Calculated properties

## (100)-oriented SrRhGe$_3$ surface (I4mm), 8.8 Å film
r²SCAN+SOC results
work function: 3.8 eV

## (10$\bar{1}$0)-oriented Fe$_3$As surface (P6$_3$/mmc), 4.3 Å film
r2SCAN meta-GGA results
work function: 4.4 eV